We ran optB88-vdW//rev-vdW-DF2 on the reaction MoCp2Cl2* → Mo(cyclo[CCHCHCHCH])CpCl2* + H* on Mo(110) precovered with 14.3 Zn per nm² (surface cell area 1.75 nm²) (remark: the same calculation in rev-vdW-DF2 missed its lab check on clean surfaces' barriers; the barrier may be too high, as the path starts above the reactants' lowest state; it binds differently on the clean surface) and found that its TS energy shift, covered minus clean surface, gas-referenced is 2.15 eV.
When the reaction NbCl₅(OH₂)(g) + e⁻ → NbCl₄(OH₂)⁺(g) + Cl(g) + 2e⁻ is calculated with CCSD(T)//ωB97X-D3(BJ) (remark: not checked against measurements), the thermodynamic energy threshold E_thr at 0 K is 10.33 eV.
We ran optB88-vdW//rev-vdW-DF2 on dissociation of adsorbed cyclo[CH₂CH₂CH₂CH₂CH₂] into cyclo[CH₂CH₂CH₂CH₂CH]* and H* on Co/Si-terminated CoSi₂(110) (remark: not checked against measurements) and found that its reaction energy relative to isolated adsorbed species, without coadsorbate interactions is 0.11 eV.
We ran PBE0-D3(BJ)/SMD//B3LYP-D4 on the aqueous reaction NH2OH + GeH(OH)(GeH3)2 → GeH(OH)(GeH3)(ONH2) + GeH4 (undissociated molecules at 1 mol/L in pure water, no explicit solvent) (remark: checked against only a few measurements) and found that its free-energy change ΔG from reactants to products at 25 °C is 4.4 kJ/mol.
When an O atom (bonded to 4 In; 3.52 Å from the defect) at an O vacancy holding one H (charge +1; as H on metal; the missing O was bonded to 2 In and 1 Ga; nearest metals Ga at 1.9 Å, In at 2.1 Å, In at 2.7 Å, In at 3.3 Å and In at 3.5 Å) in amorphous In-Ga-O with In:Ga = 2:1 is calculated with HSE06 on r2SCAN geometries (remark: such values missed their lab check; a learned potential made the glass), the ¹⁷O quadrupolar coupling constant C_Q is -2.93 MHz.
When Ag substituting for Hf in ordered Hf₀.₅Zr₀.₅O₂ in #7 (polar orthorhombic phase, Hf and Zr in alternate (001) planes, charge +1, spin 1, about C1 symmetry, nucleus: Zr with 7 O at 2.02 to 2.26 Å, 4.37 Å from the atom with the most spin) is calculated with r2SCAN on HSE06 geometries (remark: not checked against measurements; a lower, rearranged state exists), the ⁹¹Zr quadrupole coupling constant CQ is -37.1 MHz.
When a surface N atom (bonded to H and 2 Si, and to Hf of the adsorbate; 0.8 Å below the adsorbate-free surface's top heavy atom) beside intact adsorbed HfCl4 on amorphous Si₃N₄ terminated with 4.3 F and 4.3 NH per nm² (at a coverage of 0.86/nm²) is calculated with r2SCAN ΔSCF on r2SCAN+rVV10 geometries (remark: its lab check passed, but had no case like this; one small patch, and a learned potential made the glass; the surface is metastable, as it has a lower form), the BE(N 1s) relative to E_vac of the surface prior to adsorption (single-line experimental calibration) is 403.45 eV, the nitrogen 1s core-electron binding energy shift (ΔCEBE) from the same level in the substrate is 0.64 eV, the initial-state N 1s chemical shift referenced to the substrate signal is 0.52 eV and the final-state contribution to the N 1s core-level shift relative to the substrate peak is 0.12 eV.
We ran r2SCAN meta-GGA on a complex of F substituting for O and N substituting for O in hafnon (HfSiO₄) (charge state 0) (remark: such values missed their lab check) and found that its initial-state shift in O 1s core-electron binding energy (ΔCEBE) from its perfect-crystal value, for a single atom 5.0 Å from the defect center is 0.14 eV, its initial-state ΔEB(O 1s), defective minus perfect crystal, for a single atom 5.4 Å from the defect centre (lower signed value of 2 site types there) is -0.24 eV and its O 1s BE shift vs. defect-free bulk in the initial-state approximation (single atom 5.4 Å from the defect centre, higher-valued of 2 environments at this distance) is 0.31 eV.
We ran CCSD(T)//ωB97X-D3(BJ) on the gas-phase protolysis GeCl4 + (CH3)3CNH2 → GeCl3NHC(CH3)3 + HCl and found that its enthalpy of reaction at 298 K is 22.2 kJ/mol.
When an O atom (bonded to 2 In, 1 Ga and 1 Zn; 3.13 Å from the defect) at an O vacancy holding two H (charge 0; as two H on metals; the missing O was bonded to 1 In and 2 Ga; nearest metals Ga at 2.0 Å, Ga at 2.2 Å, In at 2.7 Å, In at 3.4 Å and In at 3.6 Å) in In-Ga-Zn oxide (amorphous, 3:1:1 metal atomic ratio) is calculated with HSE06 on r2SCAN geometries (remark: such values missed their lab check; a learned potential made the glass), the ¹⁷O quadrupolar coupling constant C_Q is 2.74 MHz.
When the H abstraction step Ir(N,N′-dimethylacetamidinate)(CO)₂* → Ir(CH₃NC(CH₃)NCH₂)(CO)₂* + H* on iridium(111) at a CN precoverage of 6.2 nm⁻² (1.61 nm² cell, Me-amd: N,N'-dimethylacetamidinate) is calculated with RPBE//rev-vdW-DF2 (remark: this method puts whole depositions too far uphill; the layer rearranges into a higher form than its reference, and a lower one may exist; the search may have missed a lower arrangement of the layer), the reaction energy relative to isolated adsorbed species, without coadsorbate interactions is 2.78 eV.
We ran harmonic transition-state theory on rev-vdW-DF2 on the reaction AlCl* → Al* + Cl* on Al/Rh-terminated RhAl(110) precovered with 7.9 P per nm² (1.01 nm² cell) (remark: this method missed its lab check on clean surfaces' barriers; the surface itself rearranges; the layer rearranges into a lower form than its reference; the layer has a lower arrangement that the search missed; the barrier may be too high, as the path starts above the reactants' lowest state; counts from the reactant's rearranged layer; the top may be too high, as its layer is in a higher form than the reactant's; the search may have missed a lower arrangement of the layer) and found that its 200 °C forward rate constant, log10(k/s⁻¹) is -8.0, its 300 °C forward rate constant, log10(k/s⁻¹) is -4.4 and its 400 °C forward rate constant, log10(k/s⁻¹) is -1.8.